Calculated properties

one-shot HSE06 on r2SCAN+rVV10 orbitals and geometries run on free-standing (100) nanosheet of β-Ga2O3 (C2/m) containing 6 layers of cations, indexed on a 12.2 × 3.0 × 5.8 Å cell, 2×1 cell, bare, doped with 2 Zn for Ga and 1 O vacancy per 35 Å² cell, dopants in the second cation layer (remark: the same calculation in r2SCAN+rVV10 missed its lab check) finished: segregation energy from the film's middle (negative if favorable) = -0.043 eV per Zn